First-principles data

Compound  Symmetry  Case  Functional  Remark  Result
CrFCl2  Immm  -1% biaxial strain parallel to (001)  PBEsol+DMFT  -  largest lasting magnetic moment of any d shell in the paramagnetic regime 3.001 Bohr magnetons; largest instantaneous d-shell moment m_inst 3.141 Bohr magnetons
Ge2Si7C3  Cm  -  r²SCAN  -  cell length a 13.21 angstrom; lattice parameter b 3.447 angstrom; c 8.238 angstrom; ρ 3.469 g/cm^3; average nearest-neighbor distance ⟨dNN⟩ 2.033 angstrom; conventional-cell β 105.2 °
ordered Si0.5Ge0.5  P-4m2  -  r²SCAN-L  -  optical transition energy (median) 3.766 eV
V3Mo2Cr4  P-3m1  at 5 GPa  PBEsol  -  density of states within about 0.2 eV of the Fermi energy 0.551 states/eV per atom
Cd4Mg3S2Se5  R3m  -  r²SCAN  -  theoretical minimum vertical band gap 0.880 eV
MgCd3S2Se2  R3m  +2% biaxial strain parallel to (0001)  HSE06  -  εzz (z normal to the (0001) plane) -1.592 %
C10H8I2N2Pt  C2/c  -  HSE03  doubtful  hole effective mass (harmonic mean over directions) 2.896 m_0
Rb2CaCl2I2  I4/mmm  -  PBEsol  -  Debye temperature derived from elastic moduli 151.9 K
SrCa3SiGe  P1  -  MACE-MPA-0+D3(BJ) (machine-learned potential)  -  aggregate shear-wave velocity VS 2.709 km/s; Debye temperature derived from elastic moduli 296.2 K
Ta2AuAg intermetallic  Pmma  -  MS-PBEl  -  theoretical electronic band gap 0.00 eV
LiHSe (lithium hydroselenide)  P-1  keeping the InHSe lattice  HSEsol  -  theoretical electronic band gap 2.48 eV
rubidium zinc chromium fluoride RbZnCrF6  P312  -  PBEsol  -  average volume per atom 16.2 A^3/atom
Sn3Ge2Si  P3m1  -  rMS-RPBEl  -  theoretical electronic band gap 0.00 eV
ordered Hf0.2Ti0.8N  I4/mmm  -  PBEsol+DMFT  -  theoretical electronic band gap 0.00 eV
Sc3Pd2GaSn3  P-6  -  MACE-MPA-0 (machine-learned potential)  without LO-TO splitting  highest-frequency Γ mode without LO–TO splitting 195 cm^-1
ZrTaNbMoS8  Pmm2  -  HSE06+D3(BJ)  -  average volume per atom 18.6 A^3/atom
Sc5Sb4Se  I4/m  -0.75% [100] uniaxial strain  M11-L  -  density of states within about 0.2 eV of the Fermi energy 0.344 states/eV per atom
PbH2S2  P-3m1  -  vdW-DF  -  c33 17.01 GPa; c44 9.11 GPa; Poisson's ratio (Hill) 0.328
FrCu3S2  P-3m1  -  vdW-DF2  doubtful: it relaxed to a cell whose proportions differ from the given one's by over 8%  average volume per atom 30.8 A^3/atom
Zr2PdLi3Al2 intermetallic  P3m1  keeping the Zr2PdCu3Al2 lattice  HSEsol  -  theoretical electronic band gap 0.00 eV
tantalum platinum telluride TaPtTe5  Cmcm  -3% biaxial strain parallel to (010)  rev-vdW-DF2  -  density of states within about 0.4 eV of the Fermi energy 0.307 states/eV per atom; ΔE vs. the undeformed cell 24.24 meV per atom; average in-plane normal stress (+ tensile, − compressive) -4.688 GPa
Ga4BAs4Sb  R3m  -  MACE-MPA-0 (machine-learned potential)  -  E_form -0.07 eV atom⁻¹
Cd3ZnSSe3  P3m1  -  WC  -  E_form -0.57 eV atom⁻¹
Rh2CoGe  I4/mmm  -  r²SCAN  doubtful: it relaxed to a cell whose proportions differ from the given one's by over 8%  B0 220 GPa
hafnium manganese antimonide HfMnSb  P4/nmm  -  MACE-MPA-0 (machine-learned potential)  -  min. optical phonon freq. at Γ (imag. as negative) 63.53 cm^-1
BaPbPCl  R3m  -  optB88-vdW  without LO-TO splitting  highest-frequency Γ mode without LO–TO splitting 243 cm^-1
zirconium titanium palladium silicide ZrTiPd2Si2  P-4m2  -  r²SCAN  -  average volume per atom 17.7 A^3/atom
plutonium oxide PuO  R-3m  -  PBEsol+SOC  doubtful  theoretical electronic band gap 0.00 eV
EuLiTeF  P4/nmm  -  SevenNet-l3i5 (machine-learned potential)  -  Hill shear modulus 20.78 GPa; Young's modulus E in the Hill approximation 52.94 GPa; c11 79.26 GPa; c12 23.46 GPa; c13 23.63 GPa; c33 55.46 GPa
BaPbAs  P21/m  on the lattice of BaSbAs  PBEsol  doubtful  density of states within about 0.2 eV of the Fermi energy 0.631 states/eV per atom
silver scandium selenide AgScSe2  P3m1  -  LDA  -  theoretical electronic band gap 0.99 eV
ScSe (scandium monoselenide)  P6_3/mmc  -  PET-OMat-S (machine-learned potential)  -  c44 65.31 GPa; Poisson's ratio (Hill) 0.285; isotropic aggregate VP 5.282 km/s; aggregate shear-wave velocity VS 2.899 km/s; Debye temperature derived from elastic moduli 348.4 K